According to HSE06 ΔSCF on r2SCAN+rVV10 geometries, a surface Mg atom (bonded to 5 O, and to F of the adsorbate; level with the adsorbate-free surface's top heavy atom) beside intact adsorbed XeF2 on bare MgO (100) substrate (coverage 0.71 per nm²) (remark: its lab check passed, but had no case like this; at best metastable, as a reacted form is lower) has a ΔEB(Mg 2p3/2) relative to the substrate line of 0.61 eV.